At the rev-vdW-DF2 level, Mo substituting for Cr in Cr2B (space group I4/mcm) (1 in 16) shows a mean density of states in a window of roughly ±0.4 eV centred on E$_{F}$ of 0.844 states/eV per atom.
At the DFT-r2SCAN level, a phosphorus atom occupying a tellurium lattice site (site 1 of 3) in VPd$_{3}$Te$_{8}$ (space group C2/m) (1/24 substitution) (remark: not the ground state) shows a mean density of states in a window of roughly ±0.4 eV centred on E$_{F}$ of 0.520 states/eV per atom, a spin polarization ratio near the Fermi energy of 19.90 %, a total spin magnetic moment of the cell of 5.758 μ_B and a highest spin magnetic moment among all atomic sites of 2.062 μ_B.
At the optB88-vdW level, Fe5Ir7 (space group Cmmm) (remark: not the ground state) shows a mean density of states in a window of roughly ±0.4 eV centred on E$_{F}$ of 1.237 states/eV per atom, a spin polarization ratio near the Fermi energy of -2.87 % and a highest spin magnetic moment among all atomic sites of 2.402 μ_B.
According to r2SCAN+rVV10, the neutral boron interstitial in CoGa$_{5}$ (space group I4/mcm) (supercell size: 24 atoms) has a mean density of states in a window of roughly ±0.4 eV centred on E$_{F}$ of 0.219 states/eV per atom.
At the DFT-PBEsol level, the neutral gold vacancy in La$_{2}$AuZnSi$_{2}$ (space group P$\bar{6}$m2) (supercell size: 24 atoms) shows a mean density of states in a window of roughly ±0.4 eV centred on E$_{F}$ of 0.684 states/eV per atom.
According to DFT-r2SCAN, VCrPd$_{6}$ (space group P4/mmm) has a mean density of states in a window of roughly ±0.4 eV centred on E$_{F}$ of 0.964 states/eV per atom, a spin polarization ratio near the Fermi energy of 48.89 % and a highest spin magnetic moment among all atomic sites of 3.552 μ_B.
At the DFT-r2SCAN level, W$_{3}$Si$_{5}$C$_{8}$ (space group Pm) shows a mean density of states in a window of roughly ±0.4 eV centred on E$_{F}$ of 0.331 states/eV per atom.
At the HSE12s level, the neutral hydrogen interstitial in HfPdCu (space group P4/nmm) (supercell size: 24 atoms) shows a mean density of states in a window of roughly ±0.4 eV centred on E$_{F}$ of 0.240 states/eV per atom.
According to MS2, W$_{4}$Ge$_{3}$Si$_{5}$ (space group Amm2) has a mean density of states in a window of roughly ±0.4 eV centred on E$_{F}$ of 0.174 states/eV per atom.
At the r2SCAN+SOC level, Ag substituting for Pt in PtPd3P (space group C2/m) (1 in 6) shows a mean density of states in a window of roughly ±0.4 eV centred on E$_{F}$ of 0.414 states/eV per atom.
At the DFT-HSE06 level, a potassium atom occupying a tantalum lattice site (6-fold site) in ε-tantalum(III) nitride (space group P$\bar{6}$2m) (1/18 substitution) shows a mean density of states in a window of roughly ±0.4 eV centred on E$_{F}$ of 0.145 states/eV per atom.
According to r2SCAN+D3(BJ)+SOC, the neutral tellurium vacancy (site 3 of 3) in Hf$_{2}$Pt$_{2}$Se$_{5}$Te$_{3}$ (space group Pm) (supercell size: 24 atoms) has a mean density of states in a window of roughly ±0.4 eV centred on E$_{F}$ of 0.248 states/eV per atom.